Simulation summary

A (130) slab of titanium aluminum nitride (Ti3AlN) (No. 63) (top layer Al, then 3 Ti) was studied in r²SCAN, where its vacuum work function equals 3.94 eV. Within r²SCAN, a (10-11) slab of Rh3PdIn4 intermetallic (No. 166) (top layer In, then Rh, In, Rh, In and Rh) is found to have a vacuum work function of 4.17 eV. Within r²SCAN, a (100) slab of Ba2IrPtIn4 intermetallic (No. 38) (top layer half a plane of In, then In and BaIr) is found to have a vacuum work function of 4.15 eV. A (100) slab of CaYAgZn intermetallic (No. 99) (top layer AgZn, then CaY) was studied in r²SCAN, where its vacuum work function equals 3.88 eV. Within r²SCAN, the (010) surface of FeCoB (Fmmm) (ending in half a plane of Fe over 2 B) is found to have a vacuum work function of 4.76 eV. Within r²SCAN, a (10-11) slab of β-MoSi2 (No. 180) (top layer half a plane of Si, then Si) is found to have a vacuum work function of 4.65 eV. As measured, MoSi2 (I4/mmm) has a work function of 4.73 eV. Within r²SCAN, a (10-10) slab of ordered Ti2In0.5Ga0.5N (No. 187) (top layer In (out of Ti2In), then 2 Ti (out of Ti2Ga) and 2 N) is found to have a vacuum work function of 3.84 eV. A (01-12) slab of nickel iron palladium oxide (Ni2FePdO6) (No. 146) (top layer 2 O, then NiPd) was studied in r²SCAN, where its vacuum work function equals 5.65 eV.